Calculated properties

According to r²SCAN-D4/SMD//B3LYP-D4, H₃O⁺-assisted HF attack on SiH(NH₂)₂–NHSiH₃ (molecular model of hydrogen-rich SiN_x or polysilazane) in water with cleavage of the Si–N bond (3 further explicit waters, etchant at 1 mol/L, its parts already together, associative path) (remark: this method missed its lab check; probably overstates the barrier, as another protonated group would leave first; ωB97M-V's Si-N barriers are far below those from measured etch rates) has a largest free energy barrier at 25 °C measured from the reactants or any preceding minimum of 19.3 kJ mol⁻¹ and a log10 of the pseudo-first-order Eyring rate constant per bond in s⁻¹ at 25 °C and 1 mol/L preassociated etchant of 9.4. According to r²SCAN, an O atom (bonded to 1 In, 1 Ga and 1 Zn; to 2 In, 1 Ga and 1 Zn without the defect; 2.92 Å from the defect) at an O vacancy (charge +2; the missing O was bonded to 1 In, 1 Ga and 1 Zn; nearest metals Zn at 2.3 Å, Zn at 2.8 Å, Ga at 3.0 Å, Ga at 3.0 Å and In at 3.2 Å) in amorphous InGaZnO4 (cooled at 3 K/ps) (remark: not checked against measurements; a learned potential made the glass; without the cell's charged background, about 0.2 eV higher per unit of positive charge; with the core hole its sign may differ) has an initial-state chemical shift of the O 1s binding energy from its mean in the defect-free film of 0.04 eV and an initial-state contribution to the O 1s binding energy shift, referenced to the same atom with no defect present of -0.34 eV. According to r²SCAN, an O atom (bonded to 1 In and 2 Ga; to 2 In and 2 Ga without the defect; 2.13 Å from the defect) at an O vacancy (charge +2; the missing O was bonded to 2 In and 1 Ga; nearest metals In at 2.2 Å, Ga at 2.3 Å, In at 2.6 Å, In at 3.0 Å and Ga at 3.4 Å) in amorphous In-Ga-Zn oxide (In:Ga:Zn = 3:2:1) (remark: not checked against measurements; a learned potential made the glass; without the cell's charged background, about 0.2 eV higher per unit of positive charge; with the core hole its sign may differ) has an initial-state chemical shift of the O 1s binding energy from its mean in the defect-free film of 0.58 eV and an initial-state contribution to the O 1s binding energy shift, referenced to the same atom with no defect present of 0.15 eV. According to optB88-vdW//rev-vdW-DF2, the surface reaction SiClI₃(ads) → SiI₃(ads) + Cl(ads) on C49-TiSi₂(021) with Si termination (lattice parameters a < c < b) (remark: the same calculation in rev-vdW-DF2 missed its lab check; the path may rise further; only an estimate, as no saddle converged; further bonds break past the saddle) has an intrinsic activation energy of the surface step, from the adsorbed reactant of 0.21 eV and a transition-state energy relative to the gas-phase reactant of -0.53 eV. According to rev-vdW-DF2, CHCCHC(a) → CCHCC(a) + H(a) on IrAl(110)-Al/Ir (remark: not checked against measurements) has a surface reaction energy ΔE, each adsorbate in its own cell of 0.43 eV. According to binary-encounter-Bethe (BEB) theory on Hartree-Fock orbitals with an ωB97M-V threshold, gaseous AuI2 (name: gold diiodide) (remark: not checked against measurements; Hartree-Fock's electronic state may differ from DFT's) has a total EI cross section (10 eV) of 0.219 Å², a total EI cross section (12 eV) of 1.25 Å², a total EI cross section (15 eV) of 3.73 Å², a total EI cross section (20 eV) of 7.48 Å², a total EI cross section (30 eV) of 11.9 Å² and a total EI cross section (50 eV) of 14.7 Å². At the r²SCAN level, ZB GaN containing 20.8% scandium (cation basis) (stress-free, one quasi-random Ga38Sc10N48 cell) (remark: not checked against measurements) shows an energy above the wurtzite phase of 43.2 meV per formula unit. According to RPBE//r²SCAN+rVV10, the reaction Al(Me2amd)* + 2 F* → Al vacancy + AlF2(Me2amd)(g) (Me2amd = N,N'-dimethylacetamidinate) at a top Al atom (originally bonded to 5 F) on AlF₃ in amorphous form (1.39 nm² cell) (remark: not checked against measurements; one site of one small amorphous model) has an energy required for desorption of the etch product of 1.75 eV. At the a collision-limit estimate on r²SCAN-D4//PBE0-D3(BJ) level, the gas-phase reaction GaMe3(thf) → GaMe3 + THF (thf: tetrahydrofuran) (remark: not checked against measurements) shows an upper-bound log10 k(p→∞) at 200 °C, with k in s⁻¹ of 11.6 and an upper-bound log10 k(p→∞) at 300 °C, with k in s⁻¹ of 12.7. At the r²SCAN level, substitutional Cu on Al sites at the Al₃Sc(111)/TaN(0001) interface (WC-type TaN, Ta-terminated) (substituting for Al 1.1 Å from the interface plane, one solute atom per 0.87 nm², matched at 1:4 surface cells, rotated by 0°, TaN strained by -1.6% and -1.6%) (remark: not checked against measurements; an idealized interface, with no sites tried inside the TaN) shows a ΔE_seg from a substitutional site in bulk Al₃Sc (negative = attractive) of 0.75 eV. According to CCSD(T)//ωB97X-D3(BJ), the dipolar dissociation (DD) channel e⁻ + CI₄ → I⁻ + [CI₃]⁺ + e⁻ (gas phase) (remark: not checked against measurements) has an E_th (thermochemical, 0 K) of 6.07 eV. At the ωB97M-V/C-PCM//B3LYP-D4 level, the aqueous cleavage of the Si-Si bond of Si(OSiH3)(SiH3)(OH)-SiH3 (a cluster model of silicon with oxygen) by F⁻ (3 further explicit waters, etchant at 1 mol/L, associative path) (remark: this method missed its lab check) shows a relative Gibbs energy of the pre-reactive complex (25 °C, separated reactants as zero) of 20.4 kJ mol⁻¹, a relative Gibbs energy of TS1 (Si-F formation, 25 °C, separated reactants taken as zero) of 44.5 kJ mol⁻¹, a Gibbs free energy of the intermediate (adduct) relative to the separated reactants at 25 °C of 19.1 kJ mol⁻¹, a Gibbs free energy of TS2 (Si–Si cleavage and H transfer) relative to the separated reactants at 25 °C of 32.8 kJ mol⁻¹ and a ΔG(separated reactants → product complex) at 25 °C of -88.3 kJ mol⁻¹. According to r²SCAN+rVV10, the reaction MoCl5 → MoCl4* + Cl* at a full inhibitor layer of butanethiol (bound by BuSH → C4H9S* + ½ H2; 5.9 per nm²) on bare Mo(110) slab (1.54 nm² cell) (remark: not checked against measurements; the inhibitors move aside, over an unknown barrier) has a final-state energy with products adsorbed, relative to reactants at infinite separation of -1.52 eV. According to harmonic transition-state theory on optB88-vdW//rev-vdW-DF2, the dissociation step N₂H₄(ad) → 2 NH₂(ad) on Ru(0001) initially covered with 2.5 × 10¹⁴ acac per cm² (1.59 nm² cell, acac: acetylacetonate) (remark: the same calculation in rev-vdW-DF2 missed its lab check on clean surfaces' barriers; any barrier to entering the layer is left out) has a log10(reaction probability per collision from the gas) at 300 °C, site blocking by the layer ignored of 0.0. According to GGA-PBEsol, a Cl adatom on W(110) (remark: not checked against measurements) has an atomic adsorption energy with respect to the isolated atom (negative means binding) of -4.512 eV. According to r²SCAN molecular dynamics, the recoil ejection of HfF from the surface of amorphous HfO2 with 6.7 OH per nm², then modified (OH replaced by F: 0.8 per nm²) (kick along the outward normal to the group HfF as a whole, which has 6 Hf-O bonds to the surface and whose Hf lies 1.67 Å below the highest atom, 1.19 nm² cell at 0 K, one trajectory after a recoil of 15.4 eV) (remark: may be off, as the trajectory didn't conserve energy well; the fragment may still share charge with the slab where its flight was stopped; a learned potential made the glass) has a vertical displacement of HfF at 137.63 fs of 3.50 angstrom, a vertical displacement of HfF at 170.62 fs of 4.00 angstrom, a vertical displacement of HfF at 200.13 fs of 4.51 angstrom, a vertical displacement of HfF at 228.26 fs of 5.02 angstrom and a vertical displacement of HfF at 258.12 fs of 5.50 angstrom. According to B3LYP-D4/C-PCM, the third intermediate in the aqueous cleavage of the Si-O bond of SiF-O at a corner of the cage Si4O6, whose other corners bear H (a cluster model of SiO2) by H3PO4 (3 further explicit waters, etchant at 1 mol/L, associative path; at this point: adduct) has a Si-O bond distance (bond to the leaving group) of 1.917 angstrom. According to ωB97M-V//PBE0-D3(BJ), the gas-phase reaction Mo(NtBu)2(StBu)2 + NH3 → Mo(NtBu)2(NH2)(StBu) + tBuSH (remark: not checked against measurements; the barrier from the reactants' complex may be much higher) has a one-step activation enthalpy at 298 K relative to the separated reactants of 86.5 kJ mol⁻¹, a one-step free-energy barrier at T = 298 K and p = 1 bar, measured from the isolated reactants of 132 kJ mol⁻¹, a one-step free-energy barrier at T = 500 K and p = 1 bar, measured from the isolated reactants of 163 kJ mol⁻¹ and a one-step free-energy barrier at T = 700 K and p = 1 bar, measured from the isolated reactants of 193 kJ mol⁻¹. According to RPBE//r²SCAN+rVV10, the etch step CH3Cl(g) → CH3 (on 1 O) + Cl (on 1 Ti) (CH3Cl breaking its C-Cl bond) on bare rutile-phase TiO₂(110) slab (1.15 nm² cell) (remark: not checked against measurements; sensitive to the slab's thickness) has an adsorption energy of the unreacted molecule (negative = exothermic) of 0.05 eV and a ΔE from the separated reactants to the product of -0.37 eV. At the r²SCAN+rVV10 level, the band of the rock of CH3 bonded to C (mixed with the C-C stretch of CH2 bonded to C and Si; C-C stretch of CH3 bonded to C; the 2nd highest in wavenumber of 3 such; one mode per cell) at the reacting site after the step Si-H* + Si(nPr)Cl3 → Si-Si(nPr)Cl2* + HCl on Si(100)-(2×1) with the dangling bond of each dimer atom saturated by H (1.2 nm² cell) (remark: the product may have lower forms) shows a participation of the named motion in the band of 34 %. According to r²SCAN+rVV10//rev-vdW-DF2, SiF2I adsorbed on Ru/Si-terminated CsCl-type RuSi(110) (remark: the same calculation in rev-vdW-DF2 missed its lab check) has a formation energy ΔE_f with respect to gaseous HF, SiH₄, HI and H₂ of -5.19 eV. According to HSE06 on r²SCAN geometries, a Zn atom (bonded to 4 O at 1.93 to 2.06 Å) (the lower in coupling of 2 such) in amorphous Ga-Zn oxide (Ga:Zn = 1:5) (defect-free, quenched sample 1) (remark: such values missed their lab check; a learned potential made the glass) has a C_Q (e²qQ/h) of ⁶⁷Zn of -15.6 MHz. At the r²SCAN level, an O atom (bonded to 3 In and 1 Zn; 2.67 Å from the defect) at interstitial H (charge -1; as H on metal; nearest metals In at 1.8 Å, In at 2.1 Å, In at 2.7 Å, Zn at 3.1 Å and Zn at 3.4 Å) in amorphous In-Zn oxide (In:Zn = 2:1) (remark: not checked against measurements; a learned potential made the glass; usually not the lowest form at this charge; without the cell's charged background, about 0.2 eV higher per unit of positive charge; with the core hole its sign may differ) shows an initial-state chemical shift of the O 1s binding energy from its mean in the defect-free film of 0.51 eV and an initial-state contribution to the O 1s binding energy shift, referenced to the same atom with no defect present of -0.28 eV. According to r²SCAN-D4//ωB97X-D3(BJ), the gas-phase dissociative electron attachment e⁻ + InMe(O2CH) → In(O2CH) + CH3⁻ (remark: not checked against measurements) has an E_th (thermochemical, 0 K) of 0.85 eV. At the GGA-PBEsol level, substitutional Al at the Ta site in an amorphous Al₂O₃ stack between TaN(001) electrodes with 4.8 extra O/nm² (in the electrode's outer plane at interface 1, at a site bonded to 5 N + 1 O, 8.0×10¹³ per cm²) (remark: one site in one model) shows a net Bader charge of the Al atom of 2.45 e. At the r²SCAN+rVV10 level, the reaction N-SiH2(NEt2)* + N → N-SiH2(NEtCHMe)* + NH (hydrogen abstraction by a radical; following N-H* + SiH2(NEt2)2 → N-SiH2(NEt2)* + HNEt2; the grafted Si is bonded to one NH of the surface) on β-Si₃N₄(0001) surface with 6.0 NH₂/nm² and 6.0 NH/nm² (1.50 nm² cell) shows a slab HOMO energy vs. vacuum before reaction of -4.36 eV, a lowest unoccupied eigenvalue of the slab prior to the step (E_vac = 0) of -0.57 eV and an out-of-plane dipole moment change per cell from the starting surface to the transition state (outward positive) of -0.52 e Å. At the a collision-limit estimate on PBE0-D3(BJ) level, the gas-phase reaction TaHF4 → TaF4 + H (remark: not checked against measurements) shows an upper-bound log10 k(p→∞) at 200 °C, with k in s⁻¹ of -13.9, an upper-bound log10 k(p→∞) at 300 °C, with k in s⁻¹ of -8.6 and an upper-bound log10 k(p→∞) at 400 °C, with k in s⁻¹ of -4.8. According to r²SCAN+rVV10, AlN in the flat-layer P6_3/mmc-type hexagonal structure (planarity imposed), 16.7% of cation sites occupied by Sc (clamped to the wurtzite phase's (0001) plane at -2% biaxial strain, one quasi-random Al40Sc8N48 cell) has an ECN of Al of 3.2, a mean bond length of aluminum atoms of 1.785 angstrom, an ECN of Sc of 4.1, a mean bond length of scandium atoms of 1.989 angstrom, an ECN of N of 3.2 and a mean bond length of nitrogen atoms of 1.805 angstrom. At the harmonic transition-state theory on RPBE//rev-vdW-DF2 level, SiHCl₃_ad → SiHCl₂_ad + Cl_ad on PtSi (011) (Si-terminated, axes b < a < c) (remark: the saddle is mainly another motion than the bond's breaking; the reactant is unbound in this method, so this means little) shows a log10(k_1/s⁻¹), forward step, T = 200 °C of 5.0, a log10(k_1/s⁻¹), forward step, T = 300 °C of 6.3 and a log10(k_1/s⁻¹), forward step, T = 400 °C of 7.2. At the PBEsol + Landauer transport level, the bcc Mo(110) / about 20 Å of melt-quenched TaN / bcc Mo(110) junction (the lowest in energy of 3 small samples, listed from the bottom up, close-packed rows parallel) (remark: the same calculation in r2SCAN missed its lab check on sharp joins of pure metals; a learned potential made the glass) shows an area-specific resistance of 7.84 fΩ m², an average reflection probability R of 90.4 % and a Landauer conductance divided by cross-sectional area of 0.1153 ×10¹⁵ S/m². According to optB88-vdW//r²SCAN+rVV10, the reaction O-H* + Hf(MeCp)2Me2 → O-Hf(MeCp)2Me* + CH4 (Hf(MeCp)2Me2 = dimethylbis(methylcyclopentadienyl)hafnium) on amorphous SiO₂ with 4.1 OH/nm² (1.45 nm² cell) (remark: r2SCAN+rVV10 missed its lab check on barriers; one patch of a glass that a learned potential made; the slab has a lower form) has a surface reaction barrier starting from the adsorbed state of 0.52 eV and a transition-state energy referenced to the reactants at infinite separation of -0.78 eV. According to r²SCAN+rVV10, an unsupported (100) nanosheet comprising 2 cationic layers of orthorhombic Pca21-ZrO₂ (polar axis c, with 2 H2O taken up on each face per 26 Å² cell) (remark: not checked against measurements) has a surface stress σ_s parallel to the 5.06 Å side of the cell (+ tensile, − compressive) of 0.71 N/m, a surface stress ⊥ 5.06 Å cell edge (+ tensile, − compressive) of -0.99 N/m and a magnitude of the surface shear stress along the 5.06 Å cell edge of 1.13 N/m.